First-principles data

[DFT (LDA)] Zr6TiVN2 (Cm) (remark: doubtful: it includes the strain energy of another functional's geometry): mixing enthalpy with respect to C2/m Zr3TiN and C2/m Zr3VN = 3.969 meV/atom